Compound  System  Theory  Remark  Result
neutral complex [RuO₂(C₆H₆O₇)(H₂O)] in water  trigonal bipyramidal, triplet, ligand bound by 1 alcohol O and 1 carboxyl O, protonated at carboxyl O ×2; ligand, in any protonation state: citrate  B3LYP-D4/C-PCM with 12 explicit outer waters  -  average bond distance between Ru and the ligand's alcohol O 1.883 Å; average Ru–O bond distance for coordinated carboxy groups 2.018 Å; average Ru–O(oxo) bond length 1.709 Å; average Ru–Ow bond distance 2.052 Å; H-bond count with outer waters (solute as donor) 4; number of H-bonds accepted from outer-shell waters 6
amorphous InGaO_x (In/Ga = 2/1)  In atom (bonded to 6 O at 2.09 to 2.31 Å), melt-quench model no. 5, without defects  LAK on r²SCAN geometries  such values missed their lab check, which had only other elements; a learned potential made the glass  ¹¹⁵In nuclear quadrupole coupling constant (C_Q) 157 MHz